When the gas-phase dissociative electron attachment e⁻ + iPr → CMe2 + H⁻ (parent molecule: isopropyl radical) is calculated with B2GP-PLYP-D3(BJ)//ωB97X-D3(BJ) (remark: not checked against measurements; a ground state's spin is unsure), the thermochemical threshold energy at 0 K is 3.92 eV.

When CoCp(CO)2 adsorbed on Si(111), with one H on each top Si atom (associative (non-dissociative) adsorption at 0.87 nm⁻²) is calculated with r2SCAN+rVV10, the net Bader charge on the adsorbate is -0.01 e and the vacuum level shift on adsorption is -0.41 eV.

We ran r2SCAN on r2SCAN+rVV10 geometries on a C atom (bonded to 3 H and S) of intact adsorbed MeSO3H on SiO2 (amorphous, dried, strained and exposed Si, free OH: 1.4/nm²) (adsorbate coverage of 0.69 per nm²) (remark: one small patch, and a learned potential made the glass; the surface is metastable, as it has a lower form; at best metastable, as a reacted form is lower) and found that its Bader charge of C (ground state) is -0.21 e, its Bader charge of C (with the core hole, counting its charge) is -1.22 e and its adsorbate's gain of Bader electrons with the core hole (which overstates the charge transfer) is 0.09.

When the splitting of surface-bound BO into adsorbed boron and oxygen atoms on Al/Ir-terminated IrAl(110) is calculated with rev-vdW-DF2 (remark: this method missed its lab check), the activation barrier from the adsorbed reactant is 1.78 eV.

We ran LAK on r2SCAN geometries on an In atom (bonded to 5 O; to 6 O without the defect; 2.56 Å from the defect) at an O vacancy holding two H (charge +2; as one H on metal and a hydroxyl; the missing O was bonded to 1 In, 1 Ga and 1 Zn; nearest metals Zn at 1.7 Å, Ga at 2.0 Å, In at 2.8 Å, Zn at 3.3 Å and Zn at 3.3 Å) in amorphous multicomponent oxide with In, Ga and Zn cations in a mole ratio of 5:1:6 (remark: such values missed their lab check, which had only other elements; a learned potential made the glass) and found that its quadrupole coupling C_Q of ¹¹⁵In is -93 MHz.

When C at an interstitial site in ordered Sc0.125Al0.875N [Cm, monoclinic] (chemically ordered alloy, growth conditions giving the lowest formation energy, Δμ(C) = 0 eV with respect to elemental C) is calculated with r2SCAN with HSE06 band edges (remark: a lower state may be missing; an unsure finite-size correction; not checked against measurements), the formation energy with Fermi level at valence band top (charge +4) is -2.09 eV, the formation energy with Fermi level at valence band top (charge +3) is -1.06 eV and the formation energy with Fermi level at valence band top (charge -4) is 24.35 eV.

When the first transition state in the aqueous cleavage of the Ge-Ge bond of Ge(GeH3)(OH)2-GeH3 (a cluster model of germanium) by water (3 further explicit waters, in pure water, associative path; at this point: Ge-O forms and H transfer) is calculated with B3LYP-D4/C-PCM, the Ge-Ge distance (bond to the leaving group) is 2.441 Å, the magnitude of the imaginary frequency is 494 cm-1, the Ge-O distance (forming bond) is 1.947 Å and the angle between the forming bond and the bond to the leaving group is 108 degrees.

We ran RPBE on N diffusion along the coincidence interface of Rh(111) with Ti-terminated TiN(111) (matched at 16:13 surface cells, rotated by 13.9°, TiN strained by -0.4% and -0.4%) (remark: the same calculation in r2SCAN missed its lab check; an idealized interface) and found that its segregation energy from its most stable site in bulk Rh (negative if bound) is -1.87 eV.

We ran RPBE on rescaled r2SCAN geometries on a free-standing 0.46 nm thick (110) film of TiSi2 [Cmcm] (8 atomic layers, both faces Si-terminated and cut 0.40 Å above the next Si layer, 300 K, current along [001]) (remark: not checked against measurements) and found that its ballistic conductance per width (Fermi level shifted by -0.2 eV) is 2.24 G₀/nm, its ballistic conductance per width (Fermi level shifted by -0.1 eV) is 3.25 G₀/nm, its ballistic conductance per width (Fermi level shifted by +0.1 eV) is 4.91 G₀/nm and its ballistic conductance per width (Fermi level shifted by +0.2 eV) is 4.36 G₀/nm.

We ran r2SCAN+rVV10 on one Xe atom on free-standing monolayer h-BN with a triangular nine-atom hole (six B and three N) whose 9 rim atoms each carry one H (at the penetration transition state) (remark: within the noise) and found that its harmonic wavenumber of the guest with the sheet held still (highest mode) is 87 cm-1, its harmonic wavenumber of the guest with the sheet held still (2nd highest mode) is 79 cm-1 and its imaginary wavenumber along the path with the sheet held still is 18 cm-1.

When a Zn atom (neighbours O at 1.96, 1.96, 2.00, 2.14 and 2.34 Å; nearest metal Ga at 2.80 Å; 3.02 Å from the defect) at interstitial H (charge +1; as a hydroxyl; nearest metals Zn at 2.4 Å, In at 2.7 Å, Zn at 2.9 Å, Ga at 3.0 Å and Zn at 3.0 Å) in amorphous InGaZnO4 quenched at 3 K/ps is calculated with HSE06 on r2SCAN geometries (remark: such values missed their lab check; a learned potential made the glass; includes a lasting rearrangement of the glass; the sign means little, as η is near 1), the quadrupole coupling C_Q of ⁶⁷Zn is -21.3 MHz and the field-gradient asymmetry η is 0.91.

We ran rev-vdW-DF2//r2SCAN+rVV10 on the reaction Al(acac)2* + F* → Al vacancy + AlF(acac)2(g) at a top Al atom (originally bonded to 3 O and 3 F) on fluorinated α-Al2O3(0001) with 15.3 F/nm² (1.37 nm^2 surface supercell) (remark: not checked against measurements; a state may be metastable) and found that its desorption energy of the etch product is 1.76 eV.